LAK gives Heusler LuCu2In (remark: not checked against measurements) a ballistic conductance per unit area across the (001) plane of 0.506 ×10¹⁵ S/m², a ballistic conductance per unit area across the (110) plane of 0.519 ×10¹⁵ S/m², a ballistic conductance per unit area across the (111) plane of 0.554 ×10¹⁵ S/m² and an average Sharvin conductance per unit area over all plane orientations of 0.528 ×10¹⁵ S/m².
LAK predicts that Ba2 Bi4 Cd3 [Cmce, #64] (r²SCAN geometry, a < c < b setting) (remark: without dispersion, so weakly bound layers or chains may lie too far apart) has a ballistic conductance per unit area across the (111) plane of 0.245 ×10¹⁵ S/m².
LAK predicts that L12 HfRh3 (r²SCAN geometry) has a ballistic conductance per unit area across the (001) plane of 0.971 ×10¹⁵ S/m², a ballistic conductance per unit area across the (110) plane of 0.988 ×10¹⁵ S/m² and a ballistic conductance per unit area across the (111) plane of 1.02 ×10¹⁵ S/m².
HSE06 gives PdTeI [P42/mmc] (r2SCAN structure) (remark: without dispersion, so weakly bound layers or chains may lie too far apart) a ballistic conductance per unit area across the (001) plane of 0.495 ×10¹⁵ S/m², a ballistic conductance per unit area across the (100) plane of 0.0406 ×10¹⁵ S/m², a ballistic conductance per unit area across the (110) plane of 0.0425 ×10¹⁵ S/m², a ballistic conductance per unit area across the (101) plane of 0.407 ×10¹⁵ S/m² and a ballistic conductance per unit area across the (111) plane of 0.355 ×10¹⁵ S/m².